Computed values

r2SCAN predicts that a Si dangling bond (backed by two Si and one Ge, a model of the Pb1 centre) near the interface of SiO₂ on Si₀.₅Ge₀.₅(001) pseudomorphic to Si (1.0 Å into the Si0.5Ge0.5 from interface 1, total charge -1, reaction: Si-H + H in a bond of the channel → bare Si + H2) (remark: one path at one site in one model; the bonds that change differ from those named; the same calculation in HSE06 missed its lab check) has an energy of the initial state relative to the neutral dangling bond alone, H2 in the gas and an electron at the conduction edge of Si0.5Ge0.5 of -0.11 eV and an energy of the transition state relative to the neutral dangling bond alone, H2 in the gas and an electron at the conduction edge of Si0.5Ge0.5 of 1.03 eV.